DFT results

crystal, space group, method, remark, formation energy [eV/atom], measured
PbCdSSe, #160, PET-OMAD-S (machine-learned potential), -, -0.42, -
Pb3HgSe4, #160, PBEsol, -, -0.26, -
ordered Mg0.5Zn0.5O, #156, PBE, -, -2.05, -
cobalt disilicide, #64, PET-OMat-S (machine-learned potential), -, -0.42, CoSi2 (Fm-3m): formation enthalpy -24.6 kcal/mol (298 K)
ScGa2Al3N6, Cm, PET-OMat-S (machine-learned potential), -, -1.14, -
BaSrZr2O6, Pmm2, SCAN, doubtful: it includes the strain energy of another functional's geometry, -3.66, -
MoSTe, #160, optB88-vdW, -, -0.58, -
Mg2RuRhNi4C2, #139, PBEsol, -, -0.18, -
AgAuS, #63, MACE-MPA-0+D3(BJ) (machine-learned potential), -, 0.04, -
Na2ZnGeO4, P-3m1, PBEsol, -, -1.04, -
SnPtS2Se2, #156, rev-vdW-DF2, -, -0.41, -
InPbS2, #123, MACE-MPA-0 (machine-learned potential), -, -0.44, -
PdNiAg2Sn4, #164, r2SCAN, doubtful: it includes the strain energy of another functional's geometry, -0.15, -
HfZrTa2Si4, Pmmm, optB86b-vdW, doubtful: it includes the strain energy of another functional's geometry, -0.35, -
Sc2Ge2O5, #164, PBEsol, doubtful: it includes the strain energy of another functional's geometry, -2.21, -
GeSb2S4, #119, r²SCAN+SOC, doubtful: it includes the strain energy of another functional's geometry, -0.15, -